[r²SCAN] strontium zirconium oxide Sr2ZrO4 (No. 55), (010) surface plane, 10.2 Å film: electron affinity = 1.03 eV
[HSEsol] gold indium telluride AuInTe2 (No. 121), (001) surface plane, 20.7 Å film (remark: doubtful: the cell may not be fully relaxed): electron affinity = 4.16 eV
[rVV10] V3O7 (Pmmn) (remark: doubtful: the moment doesn't fit the electron count, so bands are partly filled on this k-mesh): largest spin moment on one atom = 0.333 μB
[HISS+SOC] tin platinum oxide SnPtO4 (No. 109), (110) surface plane, 6.9 Å film (remark: doubtful: it includes the strain energy of another functional's geometry): surface energy = 1.93 J/m2